DFT results

hybrid DFT (HSE06) run on orthorhombic AlB2PAs2 (Imm2, #44), P = 5 GPa finished: calculated direct band gap = 1.989 eV
r²SCAN+D4 run on orthorhombic Zn2Mg3Cu (Amm2, #38), lattice fixed to that of AgMg3Zn2 finished: calculated band gap = 0.00 eV
MACE-MPA-0 (machine-learned potential) run on delta-Ni2Al3 (P-3m1, #164), +0.75% [0001]/[11-20] shear strain finished: strain energy per atom = 0.215 meV atom⁻¹, shear stress component = 0.661 GPa
hybrid DFT (HSE06) run on monoclinic HfMgSiO5 (Cc, #9), P = 12 GPa finished: calculated band gap = 6.31 eV
DFT (r2SCAN) run on hexagonal Sn5C (P-6m2, #187) finished: volume = 28.6 A^3/atom
TPSS run on TiSiC2 (P63mc) finished: volume = 11.8 A^3/atom
GFN1-xTB (tight binding) run on orthorhombic ordered In0.25Al0.75P (Pmm2, #25) finished: volume = 22.7 A^3/atom
DFT (r2SCAN) run on monoclinic BiNiIn2AgSb (C2, #5), P = 2 GPa finished: a-axis length = 5.585 Å, b-axis length = 9.817 Å, c = 5.396 Å, density ρ = 9.393 g/cm^3, average nearest-neighbor distance = 2.843 Å, distance from indium to the closest atom in its first coordination shell = 2.887 Å
r²SCAN+D3(BJ) run on RbBeCl3 (Cmc21), +2.4% uniaxial strain along [001] finished: strain energy per atom = 1.834 meV atom⁻¹, uniaxial stress (tension positive) = 0.939 GPa
r²SCAN+D4 run on CaCdSi2N4 (I-4) finished: volume = 11.8 A^3/atom
DFT (r2SCAN) run on Sc3Pd2Zn (P4/mmm) finished: near-Fermi-level density of states (DOS, window half-width ≈ 0.2 eV) = 0.562 states/eV per atom
GAM run on monoclinic Ag2Pd4Sr3Ba (C2, #5) finished: calculated band gap = 0.00 eV
WC run on tetragonal SnAg2Mg (P4/mmm, #123) finished: volume = 19.2 A^3/atom
DFT (PBEsol) run on rhombohedral Al3InP2As2 (R3m, #160), (0001) biaxial strain, ε = -1% finished: calculated band gap = 1.11 eV
DFT-LDA run on trigonal ZnCdSeTe (P3m1, #156) (remark: doubtful: the gap is so narrow that the bands may be crossed or inverted) finished: calculated direct band gap = 0.083 eV
DFT (r2SCAN) run on cubic FeSc3O (Pm-3m, #221) finished: calculated band gap = 0.00 eV
DFT (PBEsol) run on trigonal Sr2TeCl2 (P-3m1, #164) finished: volume = 31.0 A^3/atom
EAM (force field) run on orthorhombic Cu3Pt2Co (Cmcm, #63) finished: polycrystalline transverse sound velocity = 1.898 km s⁻¹, Debye characteristic temperature from elastic data = 276.7 K
DD-r²SCANH run on ZnO (zinc monoxide), (11-20) biaxial strain, ε = +0.8% finished: calculated band gap = 2.71 eV [measured: unstrained ZnO (adamantine, P63mc): band gap 3.3 eV (300 K)]
DFT (r2SCAN) run on cubic Ir3RuSr8 (Pm-3m, #221), [111] axis strained by +2%, remaining dimensions unchanged finished: average nearest-neighbor distance = 3.133 Å, distance from ruthenium to the closest atom in its first coordination shell = 3.142 Å, longest center-to-vertex distance in the Ru coordination polyhedron = 3.203 Å
r²SCAN+D3(BJ) run on trigonal SnHf2S6 (P-3m1, #164), P = 0.5 GPa finished: volume = 22.2 A^3/atom
DFT (PBEsol) run on hexagonal RuWHfC (P-6m2, #187) finished: volume = 13.6 A^3/atom
DFT (r2SCAN) run on trigonal Al8YSr3 (P3m1, #156), lattice fixed to that of Ca3YAl8 finished: ρph(300 K) in the ab plane = 26.34 μΩ-cm, phonon contribution to the c-axis resistivity at 300 K = 26.17 μΩ-cm, EPC constant λ = 0.379, electronic mean free path ℓ at 300 K = 6.926 nm
rVV10 run on monoclinic Cu2N2C2SO (Pm, #6) finished: density ρ = 2.932 g/cm^3, average nearest-neighbor distance = 1.421 Å, a-axis length = 3.672 Å, b-axis length = 5.914 Å, c = 5.929 Å, interaxial angle β in the conventional cell = 91.92 degrees
MACE-MPA-0 (machine-learned potential) run on cubic SnCuPtZr (F-43m, #216) finished: softest optical mode frequency at q = 0 (negative if unstable) = 83.00 cm^-1
r²SCAN+SOC run on L12 Pt3V, [111] axis strained by +2%, remaining dimensions unchanged finished: near-Fermi-level density of states (DOS, window half-width ≈ 0.2 eV) = 0.937 states/eV per atom, largest local spin magnetic moment μ_spin = 1.702 μ_B, maximum absolute site-resolved orbital moment m_orb = 0.049 μ_B [measured: unstrained Pt3V (phase not stated): ordered moment 1 μB (for V, 1.7 K, atomically ordered)]
PET-MAD-S 1.6 (machine-learned potential) run on tetragonal Zn3YMg2 (P4/mmm, #123) finished: formation enthalpy = -0.22 eV atom⁻¹
hybrid DFT (HSE06) run on tetragonal YLuMg (I4mm, #107), lattice fixed to that of MgLaY finished: ⟨vF⟩ = 3.178 10⁵ m/s
hybrid DFT (HSE06) run on orthorhombic Ag3Cu2 (Immm, #71) finished: volume = 15.5 A^3/atom
HSE12+SOC run on orthorhombic VTiC (Pmn21, #31) finished: calculated band gap = 0.00 eV
DFT (PBEsol) run on tetragonal Al7Ag (P4/mmm, #123) finished: softest optical mode frequency at q = 0 (negative if unstable) = 71.88 cm^-1, ρph(300 K) in the ab plane = 4.847 μΩ-cm, phonon contribution to the c-axis resistivity at 300 K = 6.346 μΩ-cm, EPC constant λ = 0.490, electronic mean free path ℓ at 300 K = 12.67 nm
vdW-DF3-opt2 run on Cs2Y2MgZnSe6 (Amm2) finished: conduction-band effective mass = 0.57 m_e